First-principles data

[r2SCAN on HSE06 geometries] quartz (silicon dioxide) in P3_221, Al–C defect pair (AlSi–CSi), charge +1, spin 1, about C1 symmetry, nucleus: O with 1 Si at 1.68 Å and 1 Al at 1.81 Å, 4.07 Å from the atom with the most spin: quadrupole coupling eQVzz/h of ¹⁷O = -8.06 MHz, net spin on the atom (in its Voronoi cell) = 0.549 electrons
[r2SCAN on HSE06 geometries] HfZrO4 in Pc, F on O's site next to a vacancy of O, polar orthorhombic phase, Hf and Zr in alternate (001) planes, charge 0, spin 1/2, on the O site with 2 Hf and 1 Zr at a mean 2.11 Å and the O site with 2 Hf and 2 Zr at a mean 2.19 Å, about C1 symmetry, nucleus: O with 2 Hf at 2.03 to 2.13 Å and 1 Zr at 2.17 Å, 5.0 Å from the atom with the most spin: quadrupole coupling eQVzz/h of ¹⁷O = 1.46 MHz, net spin on the atom (in its Voronoi cell) = 0.007 electrons
[PBEsol on HSE06 geometries] IGZO in P2/m, Zn antisite on the Ga site (ZnGa), Ga and Zn ordered in rows, charge 0, spin 1/2, about Cs symmetry, nucleus: O with 1 Zn at 2.00 Å and 3 In at 2.16 to 2.17 Å, 2.89 Å from the atom with the most spin, mean of 2 alike (remark: the sign means little, as η is near 1): quadrupole coupling eQVzz/h of ¹⁷O = -0.81 MHz
[r2SCAN on HSE06 geometries] alpha-aluminum oxide in R-3c, substitutional Sb impurity at the Al site (SbAl), charge -1, spin 1/2, about C3 symmetry, nucleus: O with 4 Al at 1.88 to 2.00 Å, 2.93 Å from the atom with the most spin, mean of 3 alike: quadrupole coupling eQVzz/h of ¹⁷O = 2.24 MHz, net spin on the atom (in its Voronoi cell) = 0.052 electrons
[r2SCAN on HSE06 geometries] bixbyite indium(III) oxide in Ia-3, substitutional Al impurity at the In site (AlIn), charge +1, spin 1/2, on the In site with 6 O at a mean 2.19 Å, about C2 symmetry, nucleus: O with 1 Al at 1.93 Å and 2 In at 2.33 to 2.34 Å, with the most spin, mean of 2 alike: quadrupole coupling eQVzz/h of ¹⁷O = -6.61 MHz, net spin on the atom (in its Voronoi cell) = 0.448 electrons
[HSE06] rock-salt magnesia, missing Mg atom (VMg), charge 0, spin 1, about D4h symmetry, nucleus: O with 5 Mg at 2.01 to 2.06 Å, 3.05 Å from the atom with the most spin, mean of 4 alike (remark: HSE06, which gave the structure, may spread the hole too far; the sign means little, as η is near 1): quadrupole coupling eQVzz/h of ¹⁷O = 0.77 MHz, field-gradient asymmetry η = 0.98
[r2SCAN on HSE06 geometries] monoclinic hafnia in P2_1/c, La–vacancy defect pair (LaHf–VO), charge -2, spin 1/2, on the O site with 3 Hf at a mean 2.08 Å, about C1 symmetry, nucleus: O with 4 Hf at 2.15 to 2.31 Å, 3.96 Å from the atom with the most spin: quadrupole coupling eQVzz/h of ¹⁷O = -0.79 MHz, net spin on the atom (in its Voronoi cell) = 0.024 electrons
[r2SCAN on HSE06 geometries] β-gallium(III) oxide in C2/m, Al–O defect pair (Al_Ga–O_i), charge -1, spin 1/2, on the Ga site with 6 O at a mean 2.00 Å, about C1 symmetry, nucleus: O with 2 Ga at 1.99 to 2.00 Å and 2 O at 2.12 to 2.13 Å, part of the defect and with the most spin (remark: this charge is never the stable one): quadrupole coupling eQVzz/h of ¹⁷O = -8.97 MHz, net spin on the atom (in its Voronoi cell) = 0.655 electrons
[DD-PBE0 on HSE06 geometries] wurtzite ZnO in P63mc, interstitial N, charge +2, spin 1/2, about Cs symmetry, nucleus: O with 4 Zn at 1.93 to 1.97 Å, 2.71 Å from the atom with the most spin, mean of 2 alike (remark: this charge is never the stable one; the sign means little, as η is near 1): quadrupole coupling eQVzz/h of ¹⁷O = -1.88 MHz
[r2SCAN on HSE06 geometries] monoclinic zirconium dioxide in P2_1/c, missing O atom (VO), charge +1, spin 1/2, on the O site with 3 Zr at a mean 2.09 Å, about C1 symmetry, nucleus: O with 3 Zr at 2.04 to 2.19 Å, 3.78 Å from the atom with the most spin: quadrupole coupling eQVzz/h of ¹⁷O = 0.85 MHz, net spin on the atom (in its Voronoi cell) = 0.032 electrons
[r2SCAN on HSE06 geometries] rutile (titania), missing Ti atom (VTi), charge -1, spin 1/2, about C1 symmetry, nucleus: O with 1 O at 1.30 Å and 2 Ti at 2.14 to 2.37 Å, 1.3 Å from the atom with the most spin (remark: this charge is never the stable one; the state is in doubt): quadrupole coupling eQVzz/h of ¹⁷O = -13.9 MHz, net spin on the atom (in its Voronoi cell) = 0.387 electrons
[r2SCAN on HSE06 geometries] argutite (germania), missing Ge atom (VGe), charge -2, spin 1, about Ci symmetry, nucleus: O with 2 Ge at 1.90 Å, with the most spin, mean of 2 alike (remark: the sign means little, as η is near 1): quadrupole coupling eQVzz/h of ¹⁷O = -11.6 MHz
[DD-PBE0 on HSE06 geometries] hafnium orthosilicate in I4_1/amd, missing Hf atom (VHf), charge -3, spin 1/2, about Cs symmetry, nucleus: O with 1 Si at 1.61 Å and 2 Hf at 2.13 to 2.30 Å, 2.74 Å from the atom with the most spin, mean of 2 alike (remark: this charge is never the stable one; the sign means little, as η is near 1): quadrupole coupling eQVzz/h of ¹⁷O = -2.89 MHz
[DD-PBE0 on HSE06 geometries] zircon (ZrSiO4), substitutional N impurity at the O site (NO), charge 0, spin 1/2, about Cs symmetry, nucleus: O with 1 Si at 1.62 Å and 2 Zr at 2.13 to 2.27 Å, 2.81 Å from the atom with the most spin, mean of 2 alike (remark: the sign means little, as η is near 1): quadrupole coupling eQVzz/h of ¹⁷O = -2.65 MHz